1. In2AlGaP2As2 (Pm, no. 6): GFN1-xTB (tight binding) InGaPAs–InAlPAs mixing energy (Pmn21 endmembers as reference) -16.71 meV atom⁻¹